Simulation summary

intermediate of the gas-phase ligand exchange Sc(N(CH3)2)3 + Al(CH3)3 → Sc(N(CH3)2)2(CH3) + Al(N(CH3)2)(CH3)2, spin singlet, original and newly formed bonds coexisting by ωB97X-D3(BJ) => scandium–nitrogen distance for the bond that the reaction cleaves 2.18 Å, Mayer bond index of the Sc-N bond that the reaction cleaves 0.49, aluminum–carbon distance for the bond that the reaction cleaves 2.10 Å, Mayer bond index of the Al-C bond that the reaction cleaves 0.64, Sc–C distance (bond formed in the reaction) 2.34 Å, Mayer bond order of the new Sc–C bond made by the reaction 0.56
gas-phase reaction Sc(N(CH$_{3}$)$_{2}$)3 + N$_{2}$H$_{4}$ → Sc(N(CH$_{3}$)$_{2}$)2(NH$_{2}$NH) + HN(CH$_{3}$)$_{2}$ by ωB97X-D3(BJ) => r(Sc–N) for the bond formed in the first product 2.02 Å, Mayer bond order of the new Sc-N bond in the first product 1.11, Hirshfeld charge of Sc in the first product 0.63 e, new H–N bond length in the second product 1.01 Å, Mayer bond index for the H-N bond formed in the second product 0.98
the second transition state in the aqueous cleavage of the Sc-N bond of ScCl2(H2O)-NHSc(OH)2(H2O) (a cluster model of ScN) by HF, 3 further explicit waters, etchant at 1 mol/L, a path on which the metal first binds the new group; at this point: Sc-N breaks and 2 H transfers by B3LYP-D4/C-PCM => internuclear distance of the scissile Sc–N bond to the leaving group 2.440 Å, imaginary frequency (absolute value) 1273 cm-1
the gas-phase ligand exchange Sc(N(CH3)2)3 + SiH2Cl2 → Sc(N(CH3)2)2Cl + SiH2ClN(CH3)2 by ωB97X-D3(BJ) => Sc–N interatomic distance for the bond that reacts in the first reactant 2.00 Å, Mayer bond index for the Sc-N bond that reacts in the first reactant 0.88, Hirshfeld charge q_Sc in reactant 1 0.68 e, R_Si–Cl (reacting bond in reactant 2) 2.04 Å, Mayer bond order of the second reactant's reacting silicon–chlorine bond 1.18, Hirshfeld charge on Si in the second reactant 0.35 e
reactant complex of the gas-phase ligand exchange Sc(N(CH3)2)3 + Si2H6 → ScH(N(CH3)2)2 + CH3N(CH3)SiH2SiH3, 2S+1 = 1 by ωB97X-D3(BJ) => scandium–nitrogen distance for the bond that the reaction cleaves 2.03 Å, Mayer bond index of the Sc-N bond that the reaction cleaves 0.80, silicon–hydrogen distance for the bond that the reaction cleaves 1.51 Å, Mayer bond index of the Si-H bond that the reaction cleaves 0.77, Sc–H distance (bond formed in the reaction) 2.15 Å, Mayer bond order of the new Sc–H bond made by the reaction 0.18
reaction intermediate for cleavage of the Sc–N bond in ScF$_{2}$(H$_{2}$O)-NHSc(OH)$_{2}$(H$_{2}$O) (ScN cluster model) by HF in aqueous solution, 3 further explicit waters, etchant at 1 mol/L, a path on which the metal first binds the new group; at this point: with the bond whole and a new group other than water on the metal by B3LYP-D4/C-PCM => internuclear distance of the scissile Sc–N bond to the leaving group 2.207 Å
gas-phase ligand exchange Sc(Me-amd)3 + AlH3 → ScH(Me-amd)2 + AlH2(Me-amd), Me-amd: N,N'-dimethylacetamidinate by ωB97X-D3(BJ) => Sc–N interatomic distance for the bond that reacts in the first reactant 2.18 Å, Mayer bond index for the Sc-N bond that reacts in the first reactant 0.99, Hirshfeld charge q_Sc in reactant 1 0.50 e, R_Al–H (reacting bond in reactant 2) 1.59 Å, Mayer bond order of the second reactant's reacting aluminum–hydrogen bond 0.95, Hirshfeld charge on Al in the second reactant 0.49 e